First-principles data

r2SCAN run on Ga3AlSc4 (Cm), at 20 GPa finished: average DOS within approximately ±0.2 eV of the Fermi level = 0.925 states/eV per atom
rMS-RPBEl run on TiZrMoIr (F-43m), on the lattice of TiTaMoIr finished: average DOS within approximately ±0.2 eV of the Fermi level = 0.777 states/eV per atom, average vF = 3.875 10⁵ m/s